SG4 gives monoclinic ordered Sr2Cd0.5Hg0.5As2 (Cm) an enthalpy of mixing ΔH_mix from the Cmc21 end members Sr2CdAs2 and Sr2HgAs2 of 0.067 meV/atom.